Computed values

HSE06 hybrid DFT gives SnSTe (I41md) (remark: doubtful: this method may have relaxed the cell to another structure than the given one) a density of states within about 0.4 eV of the Fermi level of 0.208 states/eV per atom.
r2SCAN meta-GGA predicts that Mg2NiGa3 (Cmcm) has a density of states within about 0.4 eV of the Fermi level of 0.320 states/eV per atom.
HSE06 hybrid DFT predicts that a neutral missing Cr atom in CrTi3N4 (R-3m) (32 atoms per supercell) has a density of states within about 0.4 eV of the Fermi level of 0.232 states/eV per atom, a spin polarisation near the Fermi level of -25.82 %, a net spin moment of the cell of 6.682 μB and a largest spin moment on one atom of 2.386 μB.
r2SCAN meta-GGA gives a neutral missing S atom (site 3 of 4) in VTi2ZrS8 (P-1) (36 atoms per supercell) a density of states within about 0.4 eV of the Fermi level of 0.257 states/eV per atom, a spin polarisation near the Fermi level of 80.08 %, a net spin moment of the cell of 5 μB and a largest spin moment on one atom of 1.650 μB.
r2SCAN+rVV10 predicts that In substituting for Ag in FePd9Ag2 (P4/mmm) (1 in 4) has a density of states within about 0.4 eV of the Fermi level of 0.804 states/eV per atom, a spin polarisation near the Fermi level of -23.00 %, a net spin moment of the cell of 10.39 μB and a largest spin moment on one atom of 3.595 μB.
vdW-DF3-opt1 gives an Au atom occupying a Pt lattice site (site 2 of 2) in Pd7Pt4Rh (P-3m1) (25% Au substitution) a density of states within about 0.4 eV of the Fermi level of 1.555 states/eV per atom.
r2SCAN+rVV10 gives TaMnGa2 (P4/mmm) a density of states within about 0.4 eV of the Fermi level of 0.437 states/eV per atom, a spin polarisation near the Fermi level of -13.88 % and a largest spin moment on one atom of 3.581 μB.
rVV10 gives Zr2Pt2SSe7 (P3m1) a density of states within about 0.4 eV of the Fermi level of 0.206 states/eV per atom.
HSE06 hybrid DFT predicts that Al substituting for Si in KEuSiS4 (P21/m) (1 in 4) (remark: doubtful: the run may have ended in a false, metastable or unconverged electronic or spin state) has a density of states within about 0.4 eV of the Fermi level of 0.204 states/eV per atom and a spin polarisation near the Fermi level of 83.26 %.
DFT-LDA gives In substituting for Sn (6-fold site) in YV6Sn6 (P6/mmm) (16.7% In) a density of states within about 0.4 eV of the Fermi level of 0.677 states/eV per atom.
rev-vdW-DF2 gives Ba2Pt6BSb (R-3m) a density of states within about 0.4 eV of the Fermi level of 0.434 states/eV per atom.
r2SCAN+D3(BJ) predicts that a neutral S vacancy (site 5 of 6) in WVS3Te (P3m1) (36-atom cell) has a density of states within about 0.4 eV of the Fermi level of 0.267 states/eV per atom, a spin polarisation near the Fermi level of 6.09 %, a net spin moment of the cell of 7.885 μB and a largest spin moment on one atom of 1.681 μB.
HSE06 hybrid DFT predicts that AlAg (I4mm) has a density of states within about 0.4 eV of the Fermi level of 0.317 states/eV per atom.
BEEF-vdW gives Cd substituting for Zn (6-fold site) in SrZn2 (P63/mmc) (1 in 24) a density of states within about 0.4 eV of the Fermi level of 0.544 states/eV per atom.
In the lab, Np3As4 (I-43d) shows an ordered moment of 1.74 μB (Th3P4 type, for Np). HSE06 hybrid DFT gives Th3P4-type Np3As4 (I-43d) a density of states within about 0.4 eV of the Fermi level of 0.181 states/eV per atom, a spin polarisation near the Fermi level of 49.13 % and a largest spin moment on one atom of 3.020 μB.
vdW-DF3-opt2 predicts that In5ZnCa (P4/mmm) has a density of states within about 0.4 eV of the Fermi level of 0.431 states/eV per atom.